{"compound": "SrPuO4", "space_group": "R-3m, rhombohedral", "system": "(11-20) facet, slab thickness = 7.8 Å", "method": "LDA+U", "largest atomic spin magnetic moment [μB]": 2.728}
{"compound": "Ba2Ag", "space_group": "P-3m1, trigonal", "method": "HSE06", "electronic DOS in a window of about ±0.4 eV centered on the Fermi energy [states/eV per atom]": 0.913}
{"compound": "Pb3SSe2", "space_group": "P-1, triclinic", "method": "HSE06", "computed largest energy gap near the Fermi level [eV]": 0.795, "computed occupied-unoccupied gap [eV]": 0.795}
{"compound": "ZrCoNiSn", "space_group": "F-43m", "system": "Ir substituting for Co, 1 in 8", "method": "r2SCAN", "remark": "doubtful: a missing or small moment may come from starting with too little spin, or none", "unit-cell edge length a [Å]": 6.265, "average bond length at the dopant site (8 nearest neighbors) [Å]": 2.767}